First-principles data

Crystal	Space group	Case	Method	Remark	Result
Al<sub>3</sub>BN<sub>4</sub>	P1	spin polarization neglected	DFT-HSE06	-	computed direct band gap 5.20 eV; density 3.17 g/cc
pyrochlore lutetium titanate	-	-	DFT-HSE06	-	computed direct band gap 4.36 eV; computed E<sub>g</sub>^SOC 4.32 eV
potassium lanthanum telluride (KLa<sub>5</sub>Te<sub>8</sub>)	I-4	-	DFT-HSE06	-	computed direct band gap 1.84 eV; density 6.31 g/cc; ΔE vs. competing phases 9 meV atom⁻¹
BaSrDySbO<sub>6</sub>	F-43m	-	DFT-HSE06	4f levels left out	computed direct band gap 5.52 eV
GdRhTe	F-43m	-	DFT-HSE06	-	computed direct band gap 0.98 eV; computed E<sub>g</sub>^SOC 0.73 eV
bismuth scandate	C2/c	-	DFT-HSE06	-	computed direct band gap 4.05 eV
Mg5CdS6	P31m	-	DFT-HSE06	-	computed direct band gap 4.07 eV; density 2.55 g/cc; ΔE vs. competing phases 11 meV atom⁻¹
GaSiS<sub>3</sub>	P-31m	-	DFT-HSE06	-	computed direct band gap 2.65 eV
ordered SnSe<sub>0.5</sub>S<sub>0.5</sub>	P2<sub>1</sub>/m	-	DFT-HSE06	-	computed direct band gap 1.41 eV
Cu<sub>2</sub>ZnSiTe<sub>2</sub>S<sub>2</sub>	C2	-	DFT-HSE06	-	computed direct band gap 1.80 eV; computed E<sub>g</sub>^SOC 1.70 eV; density 5.04 g/cc; ΔE vs. competing phases 44 meV atom⁻¹
stillwellite-type BaBAsO<sub>5</sub>	-	-	DFT-HSE06	-	computed direct band gap 5.82 eV; computed E<sub>g</sub>^SOC 5.82 eV
rubidium disulfide	P-62m	-	DFT-HSE06	-	computed direct band gap 2.83 eV